With HSE, we obtain for the (101) surface of LiCa2InGe2 (Pnma) (ending in Li over LiGe, from the bulk band edges) an ionization potential (IP) of 2.88 eV.
Calculations on the (112̄0) face of rhombohedral La₂MgVO₆ (R3̄, rhombohedral) (top layer O, then O and O, from the bulk band edges) with HSE yield an ionization potential (IP) of 6.07 eV.
Calculations on the (010) face of orthorhombic SeS (Fddd, orthorhombic) (top layer S, then 2 Se, from the bulk band edges) with HSE yield an ionization potential (IP) of 5.79 eV.
Calculations on the (101) face of triclinic BaS₂O₇ (P1̄, triclinic) (top layer O, then O, from the bulk band edges) with r²SCAN yield an ionization potential (IP) of 8.12 eV.